compound, space group, case, theory, remark, result
(100) ZrTiN surface, Pmmn, film thickness 9.5 Å, LDA, -, work function 3.13 eV
NiO2, -, nanosheet, r²SCAN+rVV10, -, electron affinity 6.92 eV
SrCaMgAsSb, Cmc21, "(100) surface, 4.5 Å film", HLE16, -, electron affinity 2.85 eV
(100) EuFCl surface, P4/nmm, film thickness 4.0 Å, HSEsol, -, magnetic moment 2.33 μB/atom
(100) SnTe5 surface, P2/m, film thickness 16.4 Å, HSE06, -, theoretical band gap 0.00 eV
Sc5Sn2Sb, I4/mcm, -, r²SCAN-L, "doubtful: the average over energy may be far from the value at the Fermi level itself, and can even change the other way", density of states within about 0.4 eV of the Fermi level 1.131 states/eV per atom
Sc2RuZn2, I4/mmm, "copper substituting for zinc (CuZn), 1 of 10 replaced", HSE06, -, substitution energy -0.26 eV
PdPtGe, P4/nmm, -, PBEsol, -, bulk modulus 186 GPa
Ca3TaNb3N8, R-3m, -, HSE06, -, density of states within about 0.4 eV of the Fermi level 0.201 states/eV per atom
Zr2MgTi5Ru4, I4mm, close pair, PBEsol, -, density of states within about 0.4 eV of the Fermi level 0.729 states/eV per atom; interaction energy of the pair (negative for attraction) 0.245 eV
V3Mo8, C2/m, "(100) surface, 4.7 Å film", r²SCAN+SOC, -, surface energy 3.22 J/m2
(100) Ti2Ni2CuAl5 surface, P4/mbm, film thickness 4.3 Å, r2SCAN, -, mean distance to the nearest neighbour 2.396 Å; distance between the film's outermost nuclei 3.018 Å; shortest distance between two atoms 2.270 Å
Ba2CuZn3Sn4, C222, "aluminum substituting for tin (AlSn) (site 1 of 3), 1 of 12 replaced", r2SCAN, doubtful, substitution energy 0.32 eV
(100) PdAgF4 surface, C2/m, film thickness 7.1 Å, SOGGA, -, density of states within about 0.2 eV of the Fermi level 0.252 states/eV per atom
Sc2Pd4ZnIn, R-3m, "Sn substituting for In, 1 in 4", HSE06, -, density of states within about 0.4 eV of the Fermi level 0.390 states/eV per atom
(100) Y3Sc2InN6 surface, C2/m, film thickness 15.0 Å, HSE06, -, theoretical smallest direct gap 1.217 eV
La4GeAs2, I-42d, -, PBEsol, -, density of states within about 0.4 eV of the Fermi level 0.783 states/eV per atom
(101) Ti3Nb2Ru5 surface, P4/mmm, film thickness 9.0 Å, HSE06, -, work function 3.83 eV
Ga3AlN3As, Cm, -, PBEsol, -, density of states within about 0.4 eV of the Fermi level 0.068 states/eV per atom
(010) MnBiO4 surface, Cmmm, film thickness 10.1 Å, PBEsol, -, work function 5.65 eV
(001) SrSeO4 surface, Cmcm, film thickness 11.3 Å, r²SCAN+D3(BJ)-ATM, -, surface energy 0.44 J/m2
(100) Rb2AgAuH6 surface, I4/mmm, film thickness 11.7 Å, HISS, -, ionization potential 5.49 eV
Si2Ge3C3, Cm, -, r2SCAN, -, volume 13.6 Å³/atom
ordered PbSe0.4Te0.6, I4/mmm, -, PET-OMat-S (machine-learned potential), -, volume 33.3 Å³/atom
SrMg2Ti2O7, Cm, -, HSE06, -, mean distance from Sr to its nearest neighbour 2.504 Å
VRu8, I4/mmm, -, MACE-MPA-0 (machine-learned potential), -, volume 14.0 Å³/atom
Cd3MgZn2Se5Te, Cm, -, r2SCAN, -, volume 27.3 Å³/atom
Co3Pt2Ni4, C2/m, -, PBEsol, -, density of states within about 0.2 eV of the Fermi level 1.185 states/eV per atom; spin polarisation near the Fermi level -70.41 %; shear modulus (Hill average) 109.1 GPa; Young's modulus (Hill average) 284.6 GPa; largest spin moment on one atom 1.783 μB; Poisson's ratio (Hill average) 0.304
InSiTe3, P-31m, "nanosheet, 3 ML", HSE06+D3, -, cleavage energy 0.21 J/m2
SrCu2O2, I4_1/amd, "zirconium substituting for strontium (ZrSr), 1 of 6 replaced", optB86b-vdW+U, -, theoretical gap between filled and empty levels 0.342 eV
(11-20) ordered Cd0.8Zn0.2S0.2Te0.8 surface, R3m, film thickness 8.9 Å, r2SCAN, -, surface energy 0.24 J/m2
(100) Zr4TiZn surface, Cmmm, film thickness 10.8 Å, HISS, doubtful: it includes the strain energy of another functional's geometry, surface energy 1.63 J/m2